## Mg2ScNbO6 in R3
r2SCAN meta-GGA results
powder SHG coefficient: 4.66 pm/V
maximum SHG coefficient d for parallel pump and harmonic polarizations: 9.92 pm/V
Miller's delta: 0.143 pm/V

## cubic KClO4 in F-43m
r2SCAN meta-GGA results
powder SHG coefficient: 0.43 pm/V
maximum SHG coefficient d for parallel pump and harmonic polarizations: 0.59 pm/V
optical index n: 1.43
Miller's delta: 0.381 pm/V
measured: KClO4 (phase not stated): refractive index 1.4737 (at 589 nm, orthorhombic)